## La3WC3 (Cmcm)
r2SCAN results
resistivity times mean free path along worst axis: 98.3 ×10⁻¹⁶ Ω m²